According to DFT (PBEsol), a neutral Cd-site vacancy (site 1 of 4) in trigonal Cd₂ZnS₂Se in P3m1 (vs. pure elements, 36 atoms/cell) has a formation energy of 3.66 eV.
According to DFT-LDA, a neutral Nb-on-Sb antisite in rhombohedral Li₂SbNbO₆ in R-3 (vs. pure elements, 40 atoms/cell) (remark: doubtful: it includes the strain energy of another functional's geometry) has a formation energy of -4.46 eV.
According to DFT (PBE), a neutral P-on-B antisite (site 4 of 4) in GaB4P5 in Cm (30-atom cell, from the pure elements) (remark: doubtful: it includes the strain energy of another functional's geometry) has a formation energy of 3.17 eV.
According to r2SCAN meta-GGA, a neutral Th-on-Al antisite in hexagonal ThAl₃ in P6₃/mmc (24-site supercell, μ_Th at the Th-rich limit) has a formation energy of 1.64 eV.
At the PET-OMAD-S (machine-learned potential) level, a neutral Cu-on-Se antisite (next to 1 Cu and 3 In) in CuIn5Se8 in F-43m (28-atom cell, from the pure elements) shows a formation energy of 2.80 eV.
At the RPBE level, a neutral O-site vacancy (site 1 of 2) in hexagonal sodium peroxide in P-62m (36-site supercell, μ_Na at the Na-rich limit) (remark: doubtful: it includes the strain energy of another functional's geometry) shows a formation energy of -0.99 eV.
At the PBE+D4 level, a neutral In vacancy in InAs in Imm2 (under +2.25% of biaxial strain in the (110) plane, 32-atom cell, As-rich) (remark: doubtful: it includes the strain energy of another functional's geometry) shows a formation energy of 3.12 eV.
According to DFT (PBE), a neutral As-on-Ga antisite in rhombohedral ordered Ga₀.₂₅Al₀.₇₅As₀.₇₅Sb₀.₂₅ in R3m (vs. pure elements, 32 atoms/cell) (remark: doubtful: it includes the strain energy of another functional's geometry) has a formation energy of 1.69 eV.
At the SCAN level, a neutral Li-on-I antisite in LiIO3 in P63 (30-atom cell, from the pure elements) (remark: doubtful: it includes the strain energy of another functional's geometry) shows a formation energy of 3.40 eV.
At the r2SCAN meta-GGA level, a neutral C-on-N antisite in Zr2CN in P4/mmm (32-atom cell, from the pure elements) shows a formation energy of 1.70 eV.
According to DFT (PBEsol), a neutral Ga vacancy in SrLaGaO4 in I4mm (35-atom cell, from the pure elements) has a formation energy of 8.50 eV.
At the DFT (PBE) level, a neutral Si vacancy (site 3 of 3) in Pb3GeSi3C5 in P3m1 (36-atom cell, from the pure elements) shows a formation energy of 0.55 eV.
At the DFT (PBEsol) level, a neutral Ni-site vacancy in orthorhombic TiNiGe in Pnma (vs. pure elements, 24 atoms/cell) shows a formation energy of 1.81 eV.
According to r²SCAN+rVV10, neutral interstitial C in beta-titanium trichloride in P6₃/mcm (24-site supercell, μ_Ti at the Ti-rich limit) (remark: doubtful: it includes the strain energy of another functional's geometry) has a formation energy of 3.68 eV.
At the PBE+D3(BJ) level, a neutral S-on-Se antisite (site 1 of 3) in trigonal ordered In₀.₇₅Ga₀.₂₅Se₀.₇₅S₀.₂₅ in P3m1 (vs. pure elements, 32 atoms/cell) shows a formation energy of -0.29 eV.
According to PET-OMAD-S (machine-learned potential), a neutral C-on-Ge antisite in Si3CGe2 in Cm (30-atom cell, from the pure elements) has a formation energy of 0.83 eV.
At the RPBE level, a neutral Mg vacancy in MgZn2O3 in I-4m2 (under -2.4% of biaxial strain in the (001) plane, 30-atom cell, from the pure elements) (remark: doubtful: it includes the strain energy of another functional's geometry) shows a formation energy of 7.52 eV.
According to PET-OMat-S (machine-learned potential), a neutral Co-on-Fe antisite in tetragonal FeCo₂PtNi₄ in P-4m2 (vs. pure elements, 32 atoms/cell) has a formation energy of 0.20 eV.
At the DFT (PBE) level, a neutral C-site vacancy in antiperovskite Sc₃AlC (vs. pure elements, 40 atoms/cell) shows a formation energy of 1.75 eV.
According to DFT (PBE), a neutral N-site vacancy (site 1 of 3) in hexagonal ordered Ta₀.₄Nb₀.₆N in P-6m2 (vs. pure elements, 40 atoms/cell) has a formation energy of 4.48 eV.
According to DFT-LDA, a neutral In vacancy (site 1 of 2) in In2GaAlN4 in P3m1 (32-atom cell, from the pure elements) (remark: doubtful: it includes the strain energy of another functional's geometry) has a formation energy of 6.86 eV.
At the PET-MAD-S 1.6 (machine-learned potential) level, a neutral P-site vacancy in trigonal In₂GaPAs₂ in P3m1 (vs. pure elements, 24 atoms/cell) shows a formation energy of 2.90 eV.
According to DFT-LDA, a neutral Se-site vacancy (site 2 of 5) in monoclinic ordered GaSe₀.₆₂₅S₀.₃₇₅ in Cm (vs. pure elements, 32 atoms/cell) (remark: doubtful: it includes the strain energy of another functional's geometry) has a formation energy of 2.93 eV.
At the DFT (PBE) level, a neutral Ag vacancy (site 3 of 3) in MgAg2 in C2/m (36-atom cell, Ag-rich) shows a formation energy of 0.81 eV.
At the TPSS level, a neutral Ga-site vacancy in cubic MnGa₄ in Im-3m (30-site supercell, μ_Mn at the Mn-rich limit) (remark: doubtful: it includes the strain energy of another functional's geometry) shows a formation energy of 1.47 eV.
At the MACE-MPA-0 (machine-learned potential) level, neutral interstitial Nb in hexagonal NbWTe₄ in P-6m2 (vs. pure elements, 24 atoms/cell) (remark: doubtful: it includes the strain energy of another functional's geometry) shows a formation energy of 1.45 eV.
At the DFT (PBE) level, neutral interstitial O in monoclinic Fe₂TeSO₈F₂ in C2 (vs. pure elements, 28 atoms/cell) (remark: doubtful: it includes the strain energy of another functional's geometry) shows a formation energy of 2.07 eV.
According to DFT (PBE), a neutral Pb vacancy (next to 6 S) in Pb2SnS2Se in P3m1 (under +1% of biaxial strain in the (0001) plane, 24-atom cell, from the pure elements) has a formation energy of 1.20 eV.
At the RPBE level, a neutral Al-site vacancy (site 2 of 4) in rhombohedral Al₄HfZrC₅ in R3m (vs. pure elements, 33 atoms/cell) (remark: doubtful: it includes the strain energy of another functional's geometry) shows a formation energy of 5.41 eV.
According to SevenNet-l3i5 (machine-learned potential), a neutral O-site vacancy (site 3 of 4) in monoclinic ordered Hf₀.₅Zr₀.₅O₂ in Pc (vs. pure elements, 24 atoms/cell) has a formation energy of 6.67 eV.
According to RPBE, neutral interstitial Si in silicon (vs. pure elements, 54 atoms/cell) (remark: doubtful: it includes the strain energy of another functional's geometry) has a formation energy of 3.87 eV.
According to DFT (PBEsol), a neutral N-site vacancy (site 5 of 6) in trigonal InScAl₄N₆ in P3m1 (vs. pure elements, 36 atoms/cell) has a formation energy of 4.29 eV.